First-principles data

Formula  Case  Method  Remark  Thickness above which it is more stable than the rutile (P42/mnm) phase (at that phase's density) [nm]
free film of α-PbO2-type (Pbcn) TiO2  bare, from bulk and surface energies alone  LDA on r²SCAN+rVV10 geometries  the same calculation in r2SCAN+rVV10 missed its lab check; probably wrong, as the bulk phases come out in the wrong order  5.1